First-principles data

With HISS, we obtain for a Si dangling bond (backed by three Si, a centre of the Pb family) with added NH2 near the interface of SiO2 on Si0.75Ge0.25(110) strained to Si (0.8 Å into the Si0.75Ge0.25 from interface 2) (remark: one site in one model; the site was built around H, so may be tight; a lower structure may be missing; its depth differs with its charge; not checked against measurements) an E_pass with N2 and H2 molecules, EF at midgap of Si0.75Ge0.25, negative means exothermic of -2.02 eV and a passivation energy ΔE_pass with NH3 as precursor and 1/2 H2 as by-product (negative = exothermic), EF at midgap of Si0.75Ge0.25 of -0.80 eV.

Calculations on Al_i migration in tantalum nitride (TaN) (P-62m, hexagonal) with optB86b-vdW on r2SCAN geometries (remark: not checked against measurements; a lower path may be missing) yield a migration energy along [001] of 1.69 eV and a 3D migration barrier of 2.09 eV.

Calculations on an O atom (bonded to 3 In; 2.92 Å from the defect) at interstitial H (charge -1; as a hydroxyl; nearest metals In at 2.7 Å, In at 2.7 Å, In at 2.7 Å, In at 2.8 Å and Ga at 3.1 Å) in non-crystalline In–Ga–Zn oxide with [In]:[Ga]:[Zn] = 3:1:1 with HSE06 on r2SCAN geometries (remark: such values missed their lab check; a learned potential made the glass; metals trap two of the electrons, and in HSE06 such forms are almost never as stable as charge +1; includes a lasting rearrangement of the glass) yield a nuclear quadrupole coupling constant C_Q of ¹⁷O of 5.00 MHz.

Calculations on Mo substituting for Ti (Mo_Ti) in rutile (titanium dioxide) (charge 0, spin 1, about C2h symmetry, nucleus: Ti with 6 O at 1.93 to 2.00 Å, 3.59 Å from the atom with the most spin, mean of 2 alike) with r2SCAN on HSE06 geometries (remark: not checked against measurements) yield a ⁴⁷Ti quadrupolar coupling constant of -17.0 MHz.

Calculations on the Hf(CH3O)4 + SiH2Cl2 → Hf(CH3O)3Cl + SiH2ClOCH3 TS (ligand exchange, gas phase) (step 2 of 2 on the singlet surface) with ωB97X-D3(BJ) yield a magnitude of the imaginary wavenumber of 117 cm⁻¹ and a total Hirshfeld charge of the reactant 1 fragment of 0.12 e.

Calculations on an O atom (neighbours Zn at 1.92 Å (which has 3 O), Zn at 1.94 Å (4 O), Zn at 2.00 Å (4 O), In at 2.10 Å (5 O); 3.43 Å from the defect) at interstitial H (charge -1; as H on metal; nearest metals Zn at 1.6 Å, Zn at 1.9 Å, In at 2.0 Å, Zn at 2.2 Å and In at 3.4 Å) in non-crystalline In–Ga–Zn oxide with [In]:[Ga]:[Zn] = 5:1:6 with HSE06 ΔSCF on r2SCAN geometries (remark: not checked against measurements; a learned potential made the glass; usually not the lowest form at this charge; without the cell's charged background, about 0.2 eV higher per unit of positive charge) yield an O 1s chemical shift in binding energy, referenced to the average of all O sites in the defect-free film of 0.84 eV.

With r2SCAN-D4//ωB97X-D3(BJ), we obtain for the entrance-channel complex of the protolysis Al(CH3)2Cl(g) + (CH3)3CNH2(g) → Al((CH3)3CNH)(CH3)2(g) + HCl(g) (singlet spin state) (remark: not checked against measurements) a H − H(separated reactants) at 298 K of -129.5 kJ mol⁻¹.

Calculations on a defect pair of Ca substituting for Al and an Al vacancy (Ca_Al–V_Al) in α-aluminum oxide (lowest formation energy configuration for each q) with HSE06 (remark: not checked against measurements) yield a lowest principal value of the elastic dipole tensor for q = -2, EF = E_VBM (positive = expansive) of 19.3 eV, an intermediate principal value of the elastic dipole tensor (positive = expansive) for charge state -2, Fermi level at the VBM of 24.8 eV and a largest elastic dipole eigenvalue at charge -2, Fermi energy at the valence-band maximum (positive if the lattice expands) of 37.3 eV.